Computed values

[r2SCAN with HSE06 band edges] TiCr2 on top of N-terminated diamond (001) (remark: this method failed its lab check): Φ_Bn = 3.96 eV, Φ_Bp = 1.34 eV
[r2SCAN+rVV10 with HSE06 band edges] tetragonal TiAlN2 (001) [rock salt (100)] contact on hexagonal InN (11-20) (remark: this method failed a lab check: a barrier's change between two metals on one substrate): Φ_Bn = -0.87 eV, Φ_Bp = 1.56 eV
[r2SCAN with HSE06 band edges] MoRh3 on top of H-terminated diamond (001) (remark: this method failed its lab check): Φ_Bn = 4.54 eV, Φ_Bp = 0.75 eV
[r2SCAN with HSE06 band edges] Ta2Ni on top of GaAs (110) (remark: this method failed its lab check): Φ_Bn = 0.56 eV, Φ_Bp = 0.66 eV
[r2SCAN+rVV10 with HSE06 band edges] monolayer GaTe contacted by TiC (100) (remark: this method failed a lab check: a barrier's change between two contacts, against spectra): Φ_Bn = 0.926 eV, Φ_Bp = 1.197 eV
[r2SCAN with HSE06 band edges] LaSi on top of Si (001), with Bi segregation (remark: this method failed its lab check): Φ_Bn = 0.24 eV, Φ_Bp = 0.88 eV
[r2SCAN+rVV10 with HSE06 band edges] cubic ScPt3 (110) contact on cubic Sc4C3 (110) (remark: this method failed a lab check: a barrier's change between two metals on one substrate): Φ_Bn = 1.19 eV, Φ_Bp = -0.22 eV
[r2SCAN+rVV10 with HSE06 band edges] P4/mbm V3B2(201) on P-4m2 InGaP2(112) [zincblende (110)] (remark: this method failed a lab check: a barrier's change between two metals on one substrate): Φ_Bn = 0.58 eV, Φ_Bp = 1.20 eV
[r2SCAN with HSE06 band edges] Nb3Au2 on top of ZnO (10-10) (remark: this method failed its lab check): Φ_Bn = -0.06 eV, Φ_Bp = 2.56 eV
[r2SCAN with hybrid band edges] GaAs covered by amorphous MgN0.1O0.86 (remark: a learned potential made the glass; this method failed its lab check): barrier height for electrons going from the semiconductor to the insulator = 1.201 eV, barrier height for holes going from the semiconductor to the insulator = 1.752 eV
[r2SCAN with HSE06 band edges] NbMnGe on top of 4H-SiC (0001) (remark: this method failed its lab check): Φ_Bn = 1.48 eV, Φ_Bp = 1.65 eV
[r2SCAN with HSE06 band edges] Co2B on top of β-Ga2O3 (100) (remark: this method failed its lab check): Φ_Bn = 0.47 eV, Φ_Bp = 3.72 eV
[r2SCAN+rVV10 with HSE06 band edges] Cd(0001) on HfO2(100) (polar orthorhombic hafnia structure): Φ_Bn = 1.42 eV
[r2SCAN+rVV10 with HSE06 band edges] monolayer MoSe2 on Rh(110) (remark: this method failed a lab check: a barrier's change between two contacts, against spectra): Φ_Bn = 0.863 eV, Φ_Bp = 0.942 eV
[r2SCAN+rVV10 with HSE06 band edges] cubic HfN (100) contact on half-Heusler LiZnN (100) (remark: this method failed a lab check: a barrier's change between two metals on one substrate): Φ_Bn = 0.15 eV, Φ_Bp = 1.75 eV
[r2SCAN+rVV10 with HSE06 band edges] Mo (110) on zircon-type HfSiO4 (100): Φ_Bn = 2.53 eV
[r2SCAN+rVV10 with HSE06 band edges] β′-NbRu (110) contact on rhombohedral Al4C3 (0001) (remark: this method failed a lab check: a barrier's change between two metals on one substrate): Φ_Bn = 0.51 eV, Φ_Bp = 1.64 eV
[r2SCAN+rVV10 with HSE06 band edges] C40 NbGe2 (10-10) contact on cubic CsCl (110) (remark: this method failed a lab check: a barrier's change between two metals on one substrate): Φ_Bn = 2.22 eV, Φ_Bp = 4.36 eV
[r2SCAN with HSE06 band edges] V3Pd on top of Ge (001) (remark: this method failed its lab check): Φ_Bn = 0.56 eV, Φ_Bp = 0.10 eV
[r2SCAN+rVV10 with HSE06 band edges] cubic RuAl (100) contact on orthorhombic Sc2Se3 (111) (remark: this method failed a lab check: a barrier's change between two metals on one substrate): Φ_Bn = 0.26 eV, Φ_Bp = 0.99 eV
[r2SCAN+rVV10 with HSE06 band edges] rock-salt PaN (100) contact on tetragonal CaO2 (001) (remark: this method failed a lab check: a barrier's change between two metals on one substrate): Φ_Bn = 3.02 eV, Φ_Bp = 2.09 eV
[r2SCAN+rVV10 with HSE06 band edges] tetragonal Ti5Te4 (110) contact on tetragonal MgF2 (100) (remark: this method failed a lab check: a barrier's change between two metals on one substrate): Φ_Bn = 1.79 eV, Φ_Bp = 7.84 eV
[r2SCAN+rVV10 with HSE06 band edges] monolayer Sb2Te3 contacted by NiSi2 (111) (remark: this method failed a lab check: a barrier's change between two contacts, against spectra): Φ_Bn = -0.158 eV, Φ_Bp = 0.892 eV
[r2SCAN+rVV10 with HSE06 band edges] cubic RuAl (110) contact on rhombohedral KLaS2 (10-14) (remark: this method failed a lab check: a barrier's change between two metals on one substrate): Φ_Bn = 0.98 eV, Φ_Bp = 2.47 eV